First-principles data

LuSc7Te (space group P-6, no. 174) by WC -> theoretical band gap 0.00 eV